{"formula": "C16H16Cl2N4O6", "sg": "P-1, triclinic", "xc": "r²SCAN+rVV10", "elastic constant (C24) [GPa]": -2.9, "elastic constant (C25) [GPa]": 1.4, "elastic constant (C26) [GPa]": -4.0, "elastic constant (C34) [GPa]": -0.7, "elastic constant (C35) [GPa]": -3.7, "elastic constant (C36) [GPa]": -0.5}
{"formula": "Zr2S3", "sg": "P21/m", "xc": "r²SCAN", "elastic constant (C44) [GPa]": 54.8, "elastic constant (C55) [GPa]": 41.0, "elastic constant (C66) [GPa]": 34.1, "elastic constant (C15) [GPa]": 0.6, "elastic constant (C25) [GPa]": 11.5, "elastic constant (C35) [GPa]": 28.1}
{"formula": "Ca3CoRhO6", "sg": "P-1, triclinic", "xc": "r²SCAN+U", "elastic constant (C44) [GPa]": 57.4, "elastic constant (C55) [GPa]": 62.8, "elastic constant (C66) [GPa]": 61.9, "elastic constant (C14) [GPa]": 8.4, "elastic constant (C15) [GPa]": 6.4, "elastic constant (C16) [GPa]": 6.7}
{"formula": "Ca6Pt5Ag", "sg": "Cmmm, orthorhombic", "xc": "r²SCAN", "elastic constant (C11) [GPa]": 117, "elastic constant (C12) [GPa]": 46.7, "elastic constant (C13) [GPa]": 54.0, "elastic constant (C22) [GPa]": 115, "elastic constant (C23) [GPa]": 53.0, "elastic constant (C33) [GPa]": 109}
{"formula": "La4Ni3Ir", "sg": "Pmm2, orthorhombic", "xc": "r²SCAN", "elastic constant (C44) [GPa]": 29.8, "elastic constant (C55) [GPa]": 14.3, "elastic constant (C66) [GPa]": 15.7}
{"formula": "CaSn2GeTe4", "sg": "P2/m, monoclinic", "xc": "r²SCAN+rVV10", "elastic constant (C46) [GPa]": 21.3}
{"formula": "MgPtAu2O4", "sg": "P2/m, monoclinic", "xc": "r²SCAN", "elastic constant (C44) [GPa]": 28.1, "elastic constant (C55) [GPa]": 29.4, "elastic constant (C66) [GPa]": 53.2, "elastic constant (C15) [GPa]": 0.6, "elastic constant (C25) [GPa]": -4.0, "elastic constant (C35) [GPa]": -1.9}
{"formula": "ScMgIr4Ga2", "sg": "P4/mmm", "xc": "r²SCAN", "elastic constant (C11) [GPa]": 358, "elastic constant (C12) [GPa]": 122, "elastic constant (C13) [GPa]": 150, "elastic constant (C33) [GPa]": 338, "elastic constant (C44) [GPa]": 114, "elastic constant (C66) [GPa]": 95.1}